crystal; space group; system; theory; remark; result
pristine (0001) face of the α polymorph of Al2O3; -; ordered monolayer of the phosphonic acid C7H9O3P (R-PO(OH)2 → RPO3H* + H*, R = benzyl, H* on a surface anion); rev-vdW-DF2; "not checked against measurements; a small difference, which magnifies errors; at one density or more, protons moved, so the layer isn't quite the equation's product; at one density or more, the molecules pull a cation off the surface, and may etch it; at one density or more, includes a rearrangement of the surface"; ΔE per added molecule (3.41 → 5.11 molecules/nm², ΔE < 0 favorable) -2.2 eV
amorphous ternary oxide containing indium and gallium in a mole ratio of 1 to 5; -; "O atom (bonded to 3 Ga; 3.92 Å from the defect) at interstitial H (charge -1; as H on metal; nearest metals Ga at 1.6 Å, Ga at 2.1 Å, In at 2.9 Å, Ga at 3.0 Å and Ga at 3.0 Å)"; HSE06 on r2SCAN geometries; "such values missed their lab check; a learned potential made the glass; usually not the lowest form at this charge"; ¹⁷O QCC (C_Q) 4.94 MHz
amorphous In3GaZn2O8 with an amorphous HfO2 overlayer; -; "O atom (bonded to 1 Ga at 1.84 Å and 2 Hf at 2.07 to 2.25 Å; 2.6 Å from the defect's centre; 0.7 Å into the amorphous HfO2 from the interface) at an O vacancy (charge +2; 0.5 Å into the amorphous In3GaZn2O8 from the interface) in a stack"; HSE06 ΔSCF; "atoms' shifts narrowly missed their lab check; one small model of the interface; includes a wider rearrangement of the stack"; O 1s binding energy shift relative to the average inside the defect-free amorphous HfO2 0.86 eV
C; Fd-3m; W on C's site, charge 0, spin 1, about Td symmetry, nucleus: C with 4 C at 1.52 to 1.55 Å, 3.94 Å from the atom with the most spin, mean of 12 alike; DFT-HSE06; -; "principal ¹³C hyperfine coupling constant of smallest magnitude 1.06 MHz; ¹³C hyperfine tensor eigenvalue with the second-largest absolute value 1.10 MHz; largest-magnitude principal component of the carbon-13 HFC tensor 2.40 MHz; core-polarization correction to the ¹³C Fermi-contact hyperfine coupling -0.15 MHz"
clean GaAs(110); -; "surface Ga atom (bonded to 3 As, and to N of the adsorbate; 0.4 Å below the adsorbate-free surface's top heavy atom) beside intact adsorbed HNMe2, coverage 0.74 × 10¹⁴ cm⁻²"; r2SCAN+rVV10; -; "shortest Ga–As bond 2.45 angstrom; longest Ga–As bond length 2.46 angstrom; surface–adsorbate Ga–N bond length 2.13 angstrom"
gaseous LiBr; -; name: lithium bromide; binary-encounter-Bethe (BEB) theory on G0W0 levels//ωB97X-D3(BJ); not checked against measurements; "total electron-impact ionization cross section at 10 eV 0.346 Å²; total electron-impact ionization cross section at 12 eV 1.63 Å²; total electron-impact ionization cross section at 15 eV 3.28 Å²; total electron-impact ionization cross section at 20 eV 5.12 Å²; total electron-impact ionization cross section at 30 eV 6.95 Å²; total electron-impact ionization cross section at 50 eV 7.71 Å²"
formation of Hhfac* and OH* from hfac* and H2O* on Rh(100); -; Hhfac: hexafluoroacetylacetone (enol), hfac: hexafluoroacetylacetonate; harmonic transition-state theory on optB88-vdW//rev-vdW-DF2; the same calculation in rev-vdW-DF2 missed its lab check on barriers; common logarithm of the rate constant of the back reaction in s⁻¹ per site, at 300 °C and unit coverages 10.2
single Mn adatom at a square-microfacet (A-type) step on the Al(111) surface; -; -; RPBE; "the same calculation in r2SCAN+rVV10 missed its lab check on barriers; the adatom is metastable, as it's lower once it enters or rearranges the surface"; "activation energy for adatom hopping on the upper terrace 0.040 eV; activation energy for adatom hopping along the foot of the step 0.420 eV; barrier for adatom descent by rolling over the step edge, from the upper-edge site 0.446 eV; ESB for a descending hop (descent transition state relative to terrace transition state) 0.275 eV; push-out barrier for step descent, from the upper edge 0.001 eV; ESB for descent by exchange (descent transition state relative to terrace transition state) -0.171 eV"
Zr(CH3C(CH2)CH3)CpCl2 adsorbed on Al-terminated D023-ZrAl3(110); -; -; r2SCAN+rVV10//rev-vdW-DF2; "the same calculation in rev-vdW-DF2 missed its lab check; a bond is so stretched that an adsorbate may be little more than its pieces; some starts fell apart, so it may be short-lived"; formation energy w.r.t. Zr(s) + CH4(g) + HCl(g) + H2(g) 4.06 eV
hafnon (HfSiO4); -; bismuth substitutional on hafnium, spin-polarized, total moment 0 μB at charge state +1 and 1 μB at charge state 0; DD-r2SCAN; -; "configuration coordinate displacement ΔQ for the +1/0 transition 1.55 amu^½ Å; largest shift in atomic position between the relaxed +1 and 0 charge states 0.09 angstrom"
the reaction Ti(CH3)2Cp2(g) + 16 SiH2I2(g) → TiSi2(s) + 2 SiI4(g) + 12 SiI2(g) + 12 CH4(g); -; -; optB88-vdW//rev-vdW-DF2; this method missed its lab check, putting depositions too far uphill; "reaction energy from total electronic energies 1.92 eV; Gibbs reaction energy at 200 °C, all gases at 1 bar each -2.76 eV; Gibbs reaction energy at 300 °C, all gases at 1 bar each -4.03 eV; Gibbs reaction energy at 400 °C, all gases at 1 bar each -5.27 eV"
surface reaction Ir(CH2CHCH2)(CO)3_ads → Ir(CO)3_ads + CH2CHCH2_ads over Ir(100); -; -; r2SCAN+rVV10//rev-vdW-DF2; this method puts whole depositions too far uphill; energy of reaction with all species adsorbed separately -0.53 eV